Calculated properties

Crystal & Space group & System & Functional & Remark & Total magnetic moment per cell [μB] & Maximum atom-resolved spin moment [μB] \\
\hline
Lu2Sn2O7 & Fd-3m & Ti substituting for Lu, 1 in 8 & rMS-RPBEl & - & 1 & 0.915 \\
ordered Hg$_{0.125}$Zn$_{0.875}$S$_{0.875}$Te$_{0.125}$ & #6 & Ag substitutional on Zn (site 7 of 7), 1 in 14 & DFT (LDA) & doubtful & 0.076 & 0.019 \\
Pb2Bi2Se5 & P-3m1 & In substituting for Pb, 1 in 8 & vdW-DF-cx & doubtful & 0.386 & 0.085 \\
M-type lutetium tantalate & - & Re substitutional on Lu, 1 in 4 & r2SCAN+D3(BJ) & - & 2 & 1.205 \\